Simulation summary

Ge5Si11 (space group P3m1) by HSE06 hybrid DFT → calculated widest gap near the Fermi level 0.850 eV, calculated gap between filled and empty levels 0.850 eV
YPt2Cu (space group I4/mmm), (100) surface, 6.1 Å film by HSE03 → calculated band gap 0.00 eV
zinc-blende BeO, (110) slab, 8.1 Å film by DFT-LDA → electron affinity 1.68 eV; vs expt.: BeO (P63mc): electron affinity = 1.5 eV
montroydite (HgO), Mn atom occupying a Hg lattice site (Mn_Hg), 1 in 16 by DFT-LDA (remark: doubtful: it includes the strain energy of another functional's geometry) → substitution energy -2.35 eV
tetragonal Ag4Cu3 intermetallic (space group I4/mmm, #139) by GGA-PBEsol → volume 14.4 Å³ per atom
HfV3C4 (space group R-3m), neutral V vacancy (site 1 of 2), 32-atom cell, from the pure elements by GGA-PBEsol → formation energy 6.19 eV
monoclinic Fe17NiGa6 intermetallic (space group C2, #5) by GGA-PBEsol → density of states within about 0.4 eV of the Fermi level 0.805 states/eV per atom, spin polarisation near the Fermi level -12.82 %, largest spin moment on one atom 2.267 μB
BaCa2Mg2Sn2 (space group R-3m), (10-11) surface, 4.3 Å film by HISS → density of states within about 0.2 eV of the Fermi level 0.427 states/eV per atom
CdSb2 (space group P-3m1), (0001) surface, 11.0 Å film by DFT-LDA → work function 5.27 eV
NbNiCuAl (space group F-43m) by GGA-PBEsol → volume 13.4 Å³ per atom
tetragonal TaVCrCo intermetallic (space group I4/mmm, #139) by WC → density of states within about 0.4 eV of the Fermi level 0.979 states/eV per atom, spin polarisation near the Fermi level 20.01 %, largest spin moment on one atom 0.881 μB
monoclinic Mg8Ni5PdCu2 intermetallic (space group P2/m, #10) by r2SCAN meta-GGA → mean distance from Pd to its 8 nearest neighbours 2.666 Å, mean distance from Ni to its 8 nearest neighbours 2.646 Å